Calculated properties

HISS predicts that Y2GeC [P6_3/mmc] (remark: without LO-TO splitting) has an ω_max(Γ) of 533 cm-1.

PET-OMat-S (machine-learned potential) gives Ta4MnRu [Pmmn] (remark: without LO-TO splitting) an ω_max(Γ) of 244 cm-1.

DFT-PBEsol predicts that CeRuBiO [P4/nmm] (remark: without LO-TO splitting) has an ω_max(Γ) of 333 cm-1.

DFT-HSE06 gives MnGaAl2 [I4/mmm] (remark: doubtful; without LO-TO splitting) an ω_max(Γ) of 294 cm-1.

HSE06+D3(BJ) gives C4HClN2S2 [P21/c] (at 1 GPa) (remark: without LO-TO splitting) an ω_max(Γ) of 3202 cm-1.

DFT-PBEsol gives GaAuTe2 [I-42d] (remark: without LO-TO splitting) an ω_max(Γ) of 202 cm-1.

r²SCAN+D3(BJ) gives C8H18N2Te4 [C2/m] (remark: without LO-TO splitting) an ω_max(Γ) of 3107 cm-1.

MACE-MPA-0 (machine-learned potential) gives Al3Cr4Hf [P4/mmm] (remark: without LO-TO splitting) an ω_max(Γ) of 271 cm-1.